Y2TeS (R3m, no. 160), (11-20) face, 5.9 Å film by r2SCAN+rVV10 => computed VBM–CBM gap 0.00 eV
Ge2Si3C3 (Pm, no. 6) by r2SCAN => computed VBM–CBM gap 0.00 eV
Sc2MnFeCGe2 (Cm), (010) surface, 9.2 Å film by PBEsol => mean distance to the closest neighbouring atom 2.081 angstrom, extent of the slab's atomic coordinates along the surface normal 7.790 angstrom, shortest interatomic distance d_min 1.752 angstrom
Al5B20C2N23 (P1, no. 1), far pair by PBEsol (remark: doubtful: the cell isn't fully relaxed) => total spin moment ms of the cell 1.009 μ_B, maximum spin magnetic moment on a single atom 0.256 μ_B, binding energy Eb of the defect pair (negative for attraction) -0.334 eV
Ga2S2Se (I41md), neutral Ga vacancy, 40-atom cell by r2SCAN+D4 => total spin moment ms of the cell 1 μ_B, maximum spin magnetic moment on a single atom 0.342 μ_B
Y4Ag3Ga (R-3m, no. 166), neutral Y vacancy defect (next to 7 Ag and 1 Ga), 32-atom cell by PBEsol => average DOS within approximately ±0.4 eV of the Fermi level 0.799 states/eV per atom
TiW3 (R-3m), (0001) surface, 4.6 Å film by r2SCAN+rVV10+SOC => average DOS within approximately ±0.2 eV of the Fermi level 1.320 states/eV per atom
Bi2Sb4S3Te6 (Cm, no. 8), atomically thin sheet, 2 layers by r2SCAN+D3(BJ) => electron band mass 0.17 m₀
MgPtPd2 (P4/mmm, no. 123), Au on the Pd site, 1 in 16 by HSE06 => average DOS within approximately ±0.4 eV of the Fermi level 0.573 states/eV per atom
chalcopyrite CuGaS2, Ca on the Cu site, 1 in 10 by N12 (remark: doubtful: it includes the strain energy of another functional's geometry) => ΔE_sub -0.48 eV
WPtCu (P4/nmm), (100) surface, 5.5 Å film by BEEF-vdW (remark: doubtful: it includes the strain energy of another functional's geometry) => surface energy per unit area 2.17 J m-2
Sr3Sc4O9 (R3, no. 146), La on the Sc site (site 2 of 4), 1 in 8 by HSE06 => computed widest DOS gap near the Fermi level EF 4.998 eV, computed highest occupied to lowest unoccupied eigenvalue gap 4.998 eV
Cu4CrSe4 (I-42m, no. 121), neutral Cu on the Cr site, 36-atom cell by PBEsol => average DOS within approximately ±0.4 eV of the Fermi level 0.471 states/eV per atom, spin polarization around the Fermi energy 53.07 %, total spin moment ms of the cell 4.254 μ_B, maximum spin magnetic moment on a single atom 2.068 μ_B
2H Cu3Al martensite, Ga on the Cu site (site 1 of 2), 1 in 24 by MGGAC => average DOS within approximately ±0.4 eV of the Fermi level 0.289 states/eV per atom
Ba2NH (P-3m1, no. 164), S on the N site, 1 in 9 by r2SCAN => cell parameter a 3.956 angstrom, lattice parameter c 7.003 angstrom, mean distance between the dopant and its 6 nearest neighbours 2.978 angstrom, relative variation of the volume per atom 3.235 %
Y6FeSn2 (P-62m, no. 189), (10-10) face, 7.0 Å film by HSE06 => computed VBM–CBM gap 0.00 eV